DFT results

amorphous oxide with a metal composition of In:Ga:Zn = 2:3:1, O atom (bonded to 1 In and 2 Ga; 3.91 Å from the defect) at an O vacancy with one H 5.5 Å away (charge +1; as H on metal; the missing O was bonded to 1 In and 2 Ga; the metals nearest to the vacant site are Ga at 1.8 Å, Ga at 2.1 Å, In at 2.3 Å, Ga at 2.8 Å and Ga at 3.3 Å) / DFT-r2SCAN (remark: not checked against measurements; a learned potential made the glass; without the cell's charged background, about 0.2 eV higher per unit of positive charge; with the core hole its sign may differ) / O 1s XPS binding energy shift (initial-state approximation) referenced to the mean of all O sites in the defect-free film: 0.07 eV / initial-state O 1s core-level shift (CLS) from the same atom's binding energy in the pristine structure: 0.10 eV
Pt(111), with a quarter layer of O in fcc hollows (2×2), recoil ejection of O from the surface, kick along the outward normal to the O atom, which has 3 O-Pt bonds to the surface and is outermost, 1.07 nm² cell at 0 K / r2SCAN molecular dynamics (remark: not checked against measurements) / estimated outward translational energy of the desorbed O atom after a recoil of 4.428 eV: 0.11 eV / estimated outward translational energy of the desorbed O atom after a recoil of 6.292 eV: 1.99 eV
NbN (niobium nitride) (P-6m2), interstitial chlorine diffusion, at rest Cl takes a site of N and pushes that atom out / r2SCAN+rVV10 on rescaled r2SCAN geometries (remark: not checked against measurements; the small cell strains the interstitial, raising its energy; the small cell strains the saddle, raising its energy; a lower path may have been missed; reaching this path from the most stable site may cost more) / migration energy for three-dimensional diffusion excluding zero-point energy: 4.16 eV / 3D diffusion barrier with r2SCAN zero-point correction: 4.15 eV
monoclinic ZrO2 (P21/c), As on O's site, on the O site with 3 Zr neighbours at a mean 2.09 Å, net spin 0 μB at charge +3 and 1 μB at charge +2, in a metastable form at charge +3 / DD-r2SCAN (remark: it has rearranged away from the named sites; one charge is never the lowest (negative U); such values missed their lab check) / spectral width of the emission at T = 0 K (e⁻ capture, initial q = +3): 0.44 eV